Relaxed structures from a DFT study of these cases:
- B on Si's site with added H near the interface of SiO2 on Si(001) (model 3)
- B on Si's site near the interface of SiO2 on Si(001) (model 3)

They can include metastable forms and reference structures, such as a clean host or a free molecule. Learned potentials proposed many of the starting structures, and made any amorphous part.

A periodic cell (BH6O69Si132, net moment 1 μB), relaxed in HSE06:
208
Lattice="10.8886 0 0 0 10.8886 0 0.5359 0.1607 30.0152" pbc="T T T"
O 2.825 8.228 0.185
O 8.294 2.753 0.298
Si 4.402 4.093 0.618
Si 1.688 7.121 0.626
Si 3.942 9.35 0.65
Si 1.297 1.296 0.702
Si 9.168 9.121 0.745
Si 7.246 1.59 0.813
Si 7.458 7.413 0.793
Si 9.388 3.813 0.927
Si 2.836 5.423 1.846
Si 2.823 0.064 1.988
Si 8.278 5.559 2.03
Si 0.094 8.219 1.98
Si 5.579 8.242 1.959
Si 5.648 2.78 2.078
Si 8.311 10.864 2.1
Si 10.922 2.614 2.178
Si 1.473 4.113 3.306
Si 4.207 6.794 3.261
Si 4.201 1.416 3.352
Si 6.926 4.203 3.423
Si 9.693 6.833 3.398
Si 1.435 9.603 3.351
Si 6.835 9.608 3.41
Si 9.613 1.294 3.533
Si 2.832 8.188 4.625
Si 2.828 2.783 4.696
Si 8.263 2.779 4.75
Si 0.147 5.464 4.725
Si 5.517 5.517 4.741
Si 8.257 8.217 4.698
Si 5.519 0.079 4.765
Si 0.124 10.882 4.825
Si 1.487 6.863 6.05
Si 4.149 9.559 6.044
Si 1.469 1.431 6.087
Si 6.885 1.447 6.103
Si 4.162 4.149 6.083
Si 9.647 4.126 6.081
Si 6.887 6.884 6.077
Si 9.595 9.551 6.114
Si 2.813 0.043 7.409
Si 8.249 0.074 7.445
Si 5.53 2.804 7.44
Si 2.816 5.518 7.441
Si 8.257 5.501 7.395
Si 5.517 8.246 7.436
Si 10.983 8.195 7.416
Si 10.986 2.775 7.453
Si 4.157 1.426 8.749
Si 9.602 1.435 8.817
Si 1.447 4.156 8.79
Si 6.895 4.175 8.78
Si 4.157 6.893 8.812
Si 9.604 6.852 8.756
Si 1.431 9.593 8.76
Si 6.862 9.628 8.796
Si 5.502 0.123 10.147
Si 10.982 0.058 10.134
Si 2.824 2.781 10.111
Si 5.54 5.53 10.14
Si 10.945 5.505 10.119
Si 8.243 8.23 10.086
Si 8.235 2.822 10.162
Si 2.766 8.261 10.156
Si 9.594 9.574 11.445
Si 1.465 1.437 11.468
Si 6.817 1.517 11.52
Si 4.186 4.138 11.467
Si 9.601 4.186 11.52
Si 1.373 6.876 11.48
Si 6.891 6.912 11.485
Si 4.112 9.676 11.489
Si 8.209 0.073 12.714
Si 2.784 5.492 12.736
Si 10.998 2.791 12.796
Si 5.513 8.315 12.775
Si 2.785 0.135 12.912
Si 8.241 5.568 12.876
Si 10.867 8.191 12.865
Si 5.5 2.888 12.975
Si 9.559 1.423 14.029
Si 4.094 6.922 14.017
Si 1.455 4.175 14.145
Si 1.369 9.572 14.128
Si 6.849 9.703 14.124
Si 6.859 4.348 14.325
Si 4.131 1.504 14.351
Si 9.468 6.935 14.352
Si 8.318 2.83 15.423
Si 2.794 8.25 15.418
Si 10.755 10.811 15.397
Si 10.977 5.498 15.502
Si 5.571 0.135 15.604
Si 5.636 6.06 15.553
Si 2.957 3.108 15.654
Si 7.914 8.276 15.674
O 0.863 0.836 16.319
B 6.201 7.682 16.642
Si 4.647 9.092 16.58
Si 10.023 3.756 16.737
Si 7.23 1.337 16.841
Si 4.118 4.809 16.78
Si 1.682 6.68 16.767
Si 9.196 9.808 16.868
O 2.256 2.712 17.119
Si 0.745 2.125 17.283
O 2.868 5.705 17.34
O 8.297 0.207 17.378
H 4.133 9.409 17.94
O 4.921 4.16 18.024
O 0.895 7.317 18.031
O 6.767 2.274 18.095
H 9.52 4.193 18.053
O 9.868 9.132 18.207
O 0.375 1.573 18.746
Si 6.29 7.813 18.68
Si 6.228 3.628 18.803
O 7.346 4.807 18.886
O 9.379 6.611 18.912
Si 10.499 7.786 18.87
O 6.391 9.397 19.232
Si 7.887 6.248 19.482
O 4.938 7.238 19.455
Si 10.921 1.234 20.27
O 5.744 3.215 20.274
O 11.048 8.123 20.349
O 4.971 0.669 20.395
O 9.32 1.076 20.534
Si 5.816 10.177 20.555
O 0.722 10.713 20.693
O 3.278 2.574 20.994
Si 4.624 7.515 21.024
Si 4.832 2.148 21.07
O 8.034 6.082 21.1
O 0.607 2.439 21.154
O 4.867 9.099 21.317
O 3.11 7.062 21.354
Si 10.992 9.374 21.361
O 7.089 10.653 21.419
O 1.76 4.714 21.502
Si 8.621 0.127 21.66
Si 1.947 3.108 21.741
O 9.431 9.624 21.701
O 5.645 6.674 21.945
Si 2.439 5.938 22.306
Si 7.046 6.017 22.382
O 5.381 2.252 22.596
O 0.87 9.062 22.738
O 6.867 4.479 22.843
O 8.771 0.881 23.07
O 3.627 5.261 23.15
O 2.112 2.681 23.292
O 1.403 6.602 23.346
Si 6.13 3.264 23.621
O 7.628 6.898 23.604
H 1.35 2.66 23.871
Si 0.714 7.95 23.9
O 10.061 7.635 24.198
Si 8.155 1.125 24.531
O 7.184 2.406 24.489
O 5.113 3.903 24.702
Si 3.963 5.027 24.693
Si 8.663 7.155 24.809
O 7.346 10.691 25.005
O 4.425 6.447 25.307
O 1.386 8.492 25.251
O 9.414 1.455 25.491
O 2.652 4.514 25.469
O 8.842 5.738 25.583
O 8.127 8.306 25.831
O 5.587 8.774 25.8
H 2.878 10.459 25.809
Si 7.027 9.484 26.031
O 0.827 2.705 26.104
Si 4.696 7.571 26.429
Si 2.203 9.295 26.392
Si 10.25 2.207 26.638
Si 2.078 3.595 26.642
O 3.32 8.242 26.963
O 9.452 3.554 27.07
Si 9.072 5.135 27.059
O 3.239 2.629 27.208
O 5.436 4.135 27.434
O 1.18 9.832 27.54
O 7.01 10.155 27.513
O 5.505 6.81 27.619
O 5.436 1.429 27.74
O 10.293 5.995 27.707
O 10.489 1.116 27.813
O 1.647 4.588 27.827
O 7.719 5.339 27.91
Si 4.647 2.818 27.97
Si 6.132 5.417 28.155
Si 6.191 0.227 28.525
Si 11.131 10.695 28.54
Si 0.625 5.508 28.651
O 9.991 9.732 29.186
O 1.447 6.735 29.299
O 5.111 10.214 29.328
H 7.706 7.321 29.38
O 7.221 0.944 29.53
O 4.415 3.128 29.55
O 1.071 0.308 29.829
H 2.363 2.429 29.758
O 10.865 4.572 29.772
O 5.839 5.314 29.751

A periodic cell (H6O69Si133), relaxed in r2SCAN:
208
Lattice="10.8886 0 0 0 10.8886 0 0.5359 0.1607 30.0152" pbc="T T T"
O 2.833 8.17 0.138
O 8.342 2.692 0.21
Si 1.688 7.076 0.599
Si 3.947 9.294 0.612
Si 1.294 1.229 0.682
Si 7.27 1.551 0.74
Si 4.399 4.063 0.651
Si 7.462 7.34 0.72
Si 9.156 9.049 0.704
Si 9.468 3.728 0.835
Si 2.823 5.379 1.833
Si 2.846 0.012 1.946
Si 8.341 5.491 1.922
Si 0.105 8.18 1.938
Si 5.593 8.177 1.899
Si 5.697 2.737 2.041
Si 8.316 10.813 2.036
Si 0.057 2.552 2.162
Si 4.228 6.74 3.218
Si 4.238 1.363 3.297
Si 1.487 4.053 3.283
Si 9.72 6.768 3.333
Si 1.462 9.548 3.309
Si 6.852 9.548 3.349
Si 6.998 4.149 3.358
Si 9.625 1.221 3.487
Si 2.864 2.722 4.646
Si 2.859 8.13 4.583
Si 8.285 8.155 4.63
Si 8.298 2.716 4.708
Si 0.164 5.409 4.685
Si 5.563 5.453 4.668
Si 5.547 10.905 4.711
Si 0.147 10.819 4.776
Si 1.502 1.365 6.029
Si 4.21 4.086 6.019
Si 9.68 4.06 6.038
Si 1.517 6.798 6.005
Si 6.925 6.82 6.008
Si 4.185 9.496 5.994
Si 6.915 1.381 6.053
Si 9.626 9.478 6.058
Si 8.287 5.44 7.335
Si 2.846 10.868 7.347
Si 0.14 2.708 7.398
Si 5.56 2.74 7.388
Si 2.859 5.45 7.383
Si 11.015 8.13 7.37
Si 5.562 8.173 7.371
Si 8.285 10.892 7.389
Si 4.189 1.356 8.69
Si 1.496 4.079 8.735
Si 6.935 4.112 8.72
Si 4.21 6.82 8.75
Si 9.639 6.778 8.704
Si 1.48 9.522 8.701
Si 6.906 9.545 8.737
Si 9.648 1.362 8.755
Si 8.286 8.155 10.043
Si 2.862 2.704 10.069
Si 8.279 2.758 10.087
Si 10.988 5.427 10.055
Si 5.584 5.458 10.092
Si 2.828 8.191 10.088
Si 5.527 10.923 10.064
Si 11.04 10.881 10.07
Si 1.506 1.359 11.438
Si 6.859 1.423 11.403
Si 4.23 4.06 11.417
Si 1.452 6.783 11.392
Si 6.925 6.843 11.446
Si 9.672 9.498 11.372
Si 4.163 9.598 11.443
Si 9.657 4.1 11.46
Si 8.267 10.902 12.587
Si 2.826 5.407 12.695
Si 5.537 8.24 12.747
Si 11.044 2.721 12.771
Si 8.29 5.482 12.808
Si 10.985 8.118 12.768
Si 5.536 2.75 12.879
Si 2.827 10.937 12.882
Si 9.582 1.33 13.956
Si 4.114 6.848 13.999
Si 6.924 9.669 14.027
Si 1.533 4.071 14.136
Si 1.443 9.462 14.121
Si 6.947 4.145 14.191
Si 9.636 6.817 14.211
Si 4.166 1.427 14.318
Si 10.838 10.786 15.322
Si 8.38 2.721 15.407
Si 5.598 5.676 15.389
Si 8.27 8.324 15.434
Si 11.074 5.431 15.476
Si 2.868 8.184 15.486
Si 5.642 10.958 15.53
Si 3.005 2.998 15.701
O 0.978 0.924 16.081
Si 6.215 7.719 16.206
Si 10.061 3.721 16.704
Si 4.584 9.246 16.709
Si 7.236 1.268 16.822
Si 4.126 4.676 16.828
Si 1.71 6.619 16.818
Si 9.316 9.85 16.838
Si 0.76 2.064 17.212
O 2.285 2.64 17.189
O 8.281 0.117 17.388
O 2.908 5.636 17.378
H 9.554 4.159 18.022
O 6.739 2.186 18.09
O 4.917 4.125 18.143
O 0.869 7.173 18.11
O 9.921 9.101 18.16
O 11.165 1.296 18.551
H 4.176 7.516 18.681
Si 6.242 3.528 18.843
O 6.7 7.229 18.837
O 7.393 4.689 18.893
O 9.275 6.641 18.924
Si 10.469 7.757 18.882
Si 7.808 6.168 19.424
Si 5.349 7.976 19.436
O 5.576 9.614 19.539
Si 10.931 1.323 20.147
O 5.839 3.124 20.346
O 10.967 8.195 20.361
O 9.346 1.31 20.535
O 0.728 2.688 20.653
O 0.665 10.83 20.755
O 4.582 0.816 20.931
O 7.79 6.202 21.032
Si 5.562 10.424 20.96
O 3.299 3.061 21.075
O 7.027 0.141 21.231
Si 4.74 2.393 21.279
Si 10.865 9.477 21.346
O 1.673 5.081 21.421
Si 8.568 0.347 21.592
Si 1.81 3.446 21.579
O 9.288 9.784 21.578
Si 4.848 7.748 21.664
O 3.268 7.333 21.761
O 5.078 9.332 22.085
Si 2.423 6.117 22.419
Si 7.212 6.093 22.532
O 5.733 6.759 22.605
O 5.3 2.578 22.787
O 0.668 9.135 22.751
O 7.157 4.531 22.955
O 8.685 1.001 23.059
O 1.475 2.926 23.068
O 3.506 5.191 23.188
O 1.399 6.739 23.499
O 8.15 6.975 23.496
H 1.933 3.295 23.831
Si 6.25 3.451 23.759
Si 0.806 8.153 24.018
Si 8.096 1.123 24.55
O 7.15 2.434 24.627
Si 3.927 5.057 24.731
O 10.289 7.843 24.723
O 5.338 4.293 24.79
Si 8.831 7.219 24.934
O 7.266 10.656 24.909
O 1.742 8.876 25.1
O 2.737 4.132 25.331
O 4.021 6.505 25.422
O 9.343 1.354 25.55
O 8.878 5.755 25.631
O 5.503 8.725 25.721
O 8.033 8.286 25.857
Si 6.932 9.467 25.966
O 0.758 2.614 26.161
H 3.067 10.736 26.151
Si 4.577 7.61 26.467
Si 2.313 9.521 26.469
Si 2.017 3.506 26.63
Si 10.17 2.156 26.674
O 9.385 3.524 27.065
Si 9 5.099 27.099
O 3.317 8.398 27.109
O 3.091 2.566 27.378
O 6.924 10.162 27.431
O 5.234 4.134 27.457
O 1.11 9.905 27.488
O 1.601 4.749 27.56
O 5.437 6.8 27.583
O 5.368 1.427 27.723
O 10.377 1.122 27.904
O 7.588 5.252 27.851
O 10.149 5.962 27.867
Si 4.546 2.78 28.038
Si 6.016 5.392 28.136
Si 6.145 0.218 28.482
Si 0.613 5.471 28.608
Si 11.062 10.685 28.552
O 9.952 9.655 29.138
O 1.429 6.687 29.28
H 7.705 7.273 29.301
O 5.088 10.184 29.288
O 7.215 0.922 29.456
O 4.409 3.052 29.629
H 2.312 2.338 29.694
O 11.036 4.364 29.677
O 5.771 5.308 29.74
O 1.007 0.234 29.864

A periodic cell (BH7O69Si132, charge -2), relaxed in r2SCAN:
209
Lattice="10.8886 0 0 0 10.8886 0 0.5359 0.1607 30.0152" pbc="T T T"
O 2.807 8.202 0.139
O 8.311 2.711 0.236
Si 4.407 4.117 0.627
Si 1.651 7.109 0.599
Si 3.932 9.322 0.619
Si 1.292 1.308 0.714
Si 9.147 9.123 0.748
Si 7.244 1.567 0.774
Si 9.421 3.79 0.822
Si 7.454 7.399 0.773
Si 2.818 5.42 1.845
Si 2.83 0.046 1.968
Si 8.319 5.534 1.972
Si 0.093 8.219 1.973
Si 5.573 8.224 1.95
Si 5.674 2.783 2.061
Si 8.296 10.859 2.108
Si 10.921 2.631 2.17
Si 4.222 1.4 3.339
Si 1.482 4.098 3.327
Si 4.216 6.776 3.274
Si 6.979 4.18 3.411
Si 9.709 6.806 3.386
Si 1.455 9.583 3.356
Si 6.835 9.58 3.425
Si 9.625 1.287 3.532
Si 2.849 2.752 4.709
Si 0.157 5.449 4.75
Si 5.553 5.484 4.742
Si 2.847 8.169 4.656
Si 8.274 8.18 4.712
Si 5.525 0.058 4.783
Si 8.287 2.758 4.78
Si 0.141 10.864 4.831
Si 1.497 1.391 6.119
Si 6.906 1.413 6.133
Si 4.2 4.111 6.099
Si 9.676 4.096 6.125
Si 1.509 6.831 6.088
Si 6.923 6.84 6.113
Si 4.167 9.536 6.09
Si 9.624 9.513 6.133
Si 11.02 2.734 7.496
Si 5.554 2.766 7.487
Si 2.851 5.475 7.473
Si 8.295 5.46 7.465
Si 5.549 8.205 7.472
Si 11.009 8.161 7.468
Si 2.83 10.901 7.479
Si 8.276 10.918 7.478
Si 4.193 1.391 8.828
Si 1.494 4.104 8.843
Si 9.659 6.806 8.84
Si 1.459 9.54 8.843
Si 6.901 9.575 8.847
Si 9.641 1.376 8.863
Si 6.934 4.112 8.851
Si 4.199 6.84 8.856
Si 5.538 0.064 10.212
Si 8.276 2.742 10.235
Si 2.863 2.752 10.211
Si 5.58 5.481 10.207
Si 11.027 5.452 10.209
Si 2.814 8.191 10.228
Si 8.279 8.186 10.163
Si 10.987 10.882 10.221
Si 1.5 1.365 11.545
Si 6.869 1.417 11.619
Si 4.24 4.114 11.585
Si 9.65 4.12 11.582
Si 1.457 6.82 11.606
Si 6.941 6.848 11.565
Si 9.633 9.483 11.566
Si 4.172 9.597 11.573
Si 11.04 2.729 12.881
Si 2.921 5.501 12.939
Si 8.265 5.468 12.943
Si 5.564 8.242 12.885
Si 8.206 10.833 12.868
Si 10.808 7.983 12.969
Si 2.81 10.923 12.992
Si 5.573 2.832 13.06
Si 9.588 1.334 14.103
Si 1.361 9.399 14.107
Si 1.563 4.079 14.226
Si 4.304 6.904 14.318
Si 4.19 1.431 14.388
Si 6.886 9.518 14.351
Si 6.94 4.266 14.471
Si 9.35 6.577 14.715
Si 10.838 10.711 15.389
Si 8.38 2.723 15.55
Si 2.779 8.216 15.541
Si 11.124 5.352 15.643
H 8.505 5.581 15.65
Si 3.062 3.023 15.729
Si 5.557 10.932 15.699
Si 5.85 5.939 15.888
Si 8.013 8.137 15.934
O 1.058 0.777 16.145
Si 10.143 3.601 16.829
Si 7.266 1.191 16.923
Si 4.211 4.7 16.87
Si 1.776 6.576 16.902
Si 4.05 9.586 16.931
Si 9.32 9.754 16.93
Si 0.855 1.958 17.23
O 2.361 2.581 17.2
B 6.822 7.183 17.325
O 8.37 0.105 17.476
O 2.992 5.637 17.478
H 3.19 10.475 17.767
O 4.895 3.94 18.146
O 6.739 2.03 18.227
H 9.745 3.957 18.211
O 1.018 7.214 18.2
Si 5.508 8.367 18.278
O 10.018 9.099 18.281
O 0.419 1.197 18.595
O 7.454 4.562 18.725
Si 6.273 3.461 18.819
O 9.423 6.526 18.794
Si 7.803 6.175 18.87
Si 10.542 7.692 18.906
O 6.083 9.686 19.179
O 4.784 7.448 19.48
Si 10.949 1.155 20.149
O 5.872 3.199 20.36
O 10.966 8.028 20.448
O 9.349 1.083 20.472
O 7.586 6.379 20.542
O 4.771 0.795 20.616
Si 5.683 10.342 20.6
O 0.707 10.675 20.749
O 0.664 2.496 20.799
O 3.282 2.883 21.002
Si 4.547 7.657 21.058
Si 4.782 2.323 21.155
O 7.045 10.796 21.344
O 1.611 4.881 21.415
O 3.026 7.216 21.436
O 4.847 9.214 21.434
Si 10.923 9.344 21.378
Si 8.597 0.177 21.593
Si 1.825 3.264 21.595
O 9.358 9.644 21.692
Si 7.005 6.148 22.031
O 5.503 6.743 21.996
Si 2.353 6.022 22.285
O 6.983 4.593 22.551
O 5.277 2.487 22.704
O 0.806 9.081 22.771
O 8.744 0.929 23.016
O 1.636 2.779 23.127
O 3.514 5.219 23.087
O 7.789 6.953 23.231
O 1.382 6.624 23.431
Si 6.244 3.513 23.511
H 2.103 3.236 23.832
Si 0.696 7.991 23.943
O 10.06 7.67 24.286
O 7.272 2.606 24.379
Si 8.108 1.224 24.454
O 5.375 4.333 24.618
Si 3.97 5.113 24.617
Si 8.574 7.198 24.617
O 7.176 10.849 24.921
O 2.794 4.231 25.324
O 4.103 6.57 25.297
O 1.388 8.563 25.275
O 9.348 1.439 25.479
O 8.653 5.811 25.483
O 7.938 8.376 25.557
O 5.435 8.852 25.722
H 2.834 10.562 25.847
Si 6.891 9.57 25.884
O 0.782 2.708 26.146
Si 4.566 7.655 26.405
Si 2.151 9.399 26.423
Si 10.175 2.239 26.604
Si 2.064 3.578 26.607
O 9.362 3.61 26.939
Si 8.968 5.19 26.945
O 3.259 8.368 27.053
O 3.141 2.614 27.328
O 5.322 4.142 27.405
O 6.955 10.166 27.405
O 5.431 6.828 27.512
O 1.093 9.933 27.534
O 1.654 4.778 27.601
O 10.206 6.025 27.619
O 5.395 1.431 27.725
O 10.368 1.187 27.833
O 7.63 5.354 27.837
Si 4.596 2.81 28.002
Si 6.043 5.439 28.091
Si 6.171 0.211 28.478
Si 0.572 5.534 28.534
Si 11.039 10.773 28.551
O 9.928 9.77 29.185
O 1.357 6.736 29.282
O 5.108 10.174 29.282
H 7.703 7.324 29.353
O 7.22 0.913 29.481
O 4.446 3.105 29.587
O 10.868 4.465 29.582
O 5.767 5.358 29.692
O 0.997 0.369 29.834
H 2.363 2.436 29.766

A periodic cell (BH7O69Si132, charge -2), relaxed in r2SCAN:
209
Lattice="10.8886 0 0 0 10.8886 0 0.5359 0.1607 30.0152" pbc="T T T"
O 2.81 8.196 0.15
O 8.315 2.705 0.251
Si 1.656 7.107 0.627
Si 3.931 9.316 0.644
Si 1.302 1.306 0.742
Si 4.416 4.111 0.659
Si 7.25 1.566 0.804
Si 7.465 7.393 0.804
Si 9.15 9.116 0.779
Si 9.425 3.777 0.851
Si 2.824 5.414 1.861
Si 2.836 0.037 1.988
Si 8.332 5.523 1.992
Si 0.096 8.215 1.994
Si 5.578 8.222 1.962
Si 5.684 2.778 2.085
Si 8.301 10.851 2.126
Si 10.923 2.617 2.191
Si 1.49 4.084 3.335
Si 4.224 6.772 3.283
Si 4.229 1.392 3.353
Si 6.989 4.175 3.43
Si 9.724 6.793 3.402
Si 1.462 9.574 3.372
Si 6.841 9.571 3.439
Si 9.626 1.274 3.551
Si 2.857 2.745 4.706
Si 0.171 5.431 4.749
Si 5.558 5.48 4.742
Si 2.857 8.161 4.652
Si 8.285 8.171 4.698
Si 5.532 0.05 4.785
Si 8.293 2.751 4.782
Si 0.148 10.854 4.835
Si 1.506 1.384 6.113
Si 6.914 1.404 6.132
Si 4.209 4.103 6.094
Si 9.688 4.083 6.123
Si 1.522 6.82 6.082
Si 6.937 6.836 6.102
Si 4.176 9.526 6.084
Si 9.626 9.501 6.124
Si 8.304 5.447 7.446
Si 11.018 8.149 7.441
Si 5.57 8.203 7.445
Si 0.14 2.721 7.483
Si 5.559 2.76 7.471
Si 2.864 5.467 7.461
Si 2.841 10.893 7.459
Si 8.281 10.9 7.456
Si 4.202 1.382 8.809
Si 9.65 1.351 8.838
Si 1.505 4.091 8.823
Si 6.945 4.097 8.832
Si 4.238 6.829 8.825
Si 9.672 6.794 8.811
Si 1.469 9.526 8.809
Si 6.904 9.571 8.834
Si 8.28 8.169 10.126
Si 5.542 0.06 10.191
Si 2.874 2.744 10.181
Si 8.283 2.714 10.197
Si 11.026 5.433 10.165
Si 5.6 5.465 10.18
Si 2.853 8.194 10.162
Si 11.012 10.873 10.181
Si 1.508 1.362 11.511
Si 9.655 4.091 11.533
Si 1.527 6.781 11.505
Si 6.943 6.845 11.543
Si 9.608 9.508 11.509
Si 4.172 9.598 11.544
Si 6.872 1.409 11.605
Si 4.255 4.106 11.552
Si 11.042 2.715 12.838
Si 11.003 8.111 12.778
Si 5.557 8.236 12.843
Si 8.273 5.431 12.884
Si 2.939 5.48 12.909
Si 8.198 10.823 12.861
Si 5.57 2.837 13.033
Si 2.835 10.952 12.955
Si 9.576 1.347 14.075
Si 9.842 6.606 14.139
Si 1.402 9.467 14.131
Si 1.595 4.029 14.176
Si 4.306 6.905 14.284
Si 6.821 9.536 14.324
Si 4.197 1.445 14.39
Si 6.917 4.289 14.435
H 8.911 7.46 15.23
Si 10.787 10.72 15.382
Si 8.344 2.745 15.507
Si 11.148 5.326 15.547
Si 2.795 8.226 15.52
Si 3.053 3.011 15.718
Si 5.549 10.938 15.708
Si 5.815 5.933 15.877
Si 7.767 8.319 16.093
O 0.98 0.773 16.191
Si 10.093 3.643 16.775
Si 1.74 6.602 16.842
Si 7.24 1.245 16.917
Si 4.172 4.7 16.864
Si 4.035 9.596 16.934
Si 9.262 9.822 16.97
Si 0.802 1.995 17.232
O 2.313 2.596 17.179
O 2.938 5.647 17.424
B 6.741 7.154 17.37
O 8.403 0.238 17.508
H 3.151 10.486 17.744
H 9.704 4.084 18.132
O 0.946 7.223 18.124
O 6.67 2.083 18.197
O 4.843 4.005 18.18
Si 5.435 8.353 18.319
O 9.985 9.134 18.283
O 0.353 1.295 18.619
Si 6.22 3.496 18.836
O 7.417 4.584 18.754
O 9.371 6.566 18.802
Si 7.762 6.194 18.916
Si 10.509 7.716 18.89
O 6.054 9.657 19.207
O 4.707 7.448 19.52
Si 10.913 1.183 20.178
O 5.831 3.203 20.37
O 10.979 8.041 20.416
O 9.316 1.093 20.505
O 4.762 0.79 20.624
O 7.555 6.399 20.576
Si 5.663 10.331 20.628
O 0.685 10.687 20.725
O 0.631 2.501 20.863
O 3.252 2.863 21.028
Si 4.503 7.658 21.106
Si 4.757 2.316 21.175
Si 10.92 9.347 21.363
O 7.03 10.775 21.362
O 1.593 4.875 21.459
O 2.988 7.219 21.489
O 4.815 9.216 21.465
Si 8.581 0.161 21.619
Si 1.808 3.259 21.647
O 9.351 9.629 21.67
O 5.475 6.744 22.024
Si 6.978 6.153 22.07
Si 2.325 6.018 22.338
O 6.96 4.591 22.561
O 5.266 2.478 22.716
O 0.806 9.076 22.75
O 8.738 0.886 23.05
O 3.493 5.219 23.126
O 1.638 2.77 23.177
O 7.763 6.954 23.263
Si 6.232 3.504 23.528
O 1.342 6.624 23.469
H 2.099 3.227 23.888
Si 0.675 8.014 23.952
O 10.029 7.725 24.277
O 7.27 2.595 24.376
Si 8.101 1.21 24.485
O 5.366 4.321 24.634
Si 8.565 7.21 24.645
Si 3.961 5.104 24.656
O 7.159 10.845 24.953
O 4.103 6.562 25.324
O 1.376 8.601 25.268
O 2.788 4.216 25.354
O 9.341 1.44 25.5
O 8.682 5.82 25.495
O 7.918 8.372 25.589
O 5.418 8.852 25.757
Si 6.874 9.569 25.924
H 2.843 10.568 25.873
O 0.776 2.702 26.177
Si 4.55 7.652 26.439
Si 2.14 9.412 26.439
Si 10.166 2.238 26.634
Si 2.058 3.57 26.645
O 9.353 3.613 26.952
Si 8.971 5.195 26.966
O 3.23 8.358 27.063
O 3.139 2.607 27.358
O 5.311 4.146 27.423
O 6.95 10.165 27.438
O 5.41 6.829 27.548
O 1.076 9.944 27.537
O 1.65 4.778 27.625
O 10.206 6.024 27.646
O 5.399 1.433 27.742
O 7.619 5.367 27.829
O 10.35 1.186 27.859
Si 4.597 2.808 28.03
Si 6.036 5.439 28.117
Si 6.166 0.214 28.512
Si 0.572 5.531 28.568
Si 11.035 10.776 28.577
O 9.936 9.767 29.213
O 1.359 6.732 29.307
O 5.097 10.176 29.302
H 7.714 7.308 29.385
O 7.214 0.916 29.51
O 4.455 3.102 29.612
O 10.868 4.456 29.605
O 5.78 5.348 29.717
O 1.015 0.376 29.839
H 2.376 2.445 29.807
